First-principles data

otherwise H-passivated Si(001)-(2×1) surface, band of the Si-H stretch of SiH2 bonded to two Si (the higher in wavenumber of 2 such; one mode per cell) at the reacting site before the step Cl* + H* → HCl(g) (with one atom from each of two neighbouring top atoms that aren't dimerised (SiH-Cl and SiH-H); each site atom also has an outer H), 2.4 nm² cell / PBEsol / harmonic wavenumber: 2146 cm-1
MgO:Ba (rock salt, 1 Ba_Mg in 16 f.u.), stress-free, space group Im-3m, pseudocubic axes a ≤ b ≤ c / LDA (remark: the same calculation in PBEsol on the r2SCAN+rVV10 structure missed its lab check) / optical permittivity along a: 3.34 / optical permittivity along b: 3.34 / optical permittivity along c: 3.34
amorphous oxide of In and Ga in the atomic ratio 1:1, O atom (bonded to 3 In and 1 Ga; 3.19 Å from the defect) at an O vacancy holding two H (charge +2; as one H on metal and a hydroxyl; the missing O was bonded to 1 In and 2 Ga; nearest metals In at 2.0 Å, Ga at 2.2 Å, Ga at 2.2 Å, Ga at 3.2 Å and In at 3.3 Å) / r2SCAN (remark: such values missed their lab check; a learned potential made the glass; the structure isn't a minimum in HSE06) / quadrupole coupling C_Q of ¹⁷O: -2.12 MHz / field-gradient asymmetry η: 0.83
amorphous In-Ga-Zn oxide (In:Ga:Zn = 3:1:2), O atom (bonded to 3 In and 1 Ga; 3.36 Å from the defect) at an O vacancy holding two H (charge 0; as two H on metals; the missing O was bonded to 1 In, 1 Ga and 2 Zn; nearest metals Zn at 1.9 Å, Ga at 1.9 Å, Zn at 2.2 Å, In at 2.8 Å and Ga at 3.4 Å) / LAK on r2SCAN geometries (remark: such values missed their lab check; a learned potential made the glass; the sign means little, as η is near 1) / quadrupole coupling C_Q of ¹⁷O: 2.78 MHz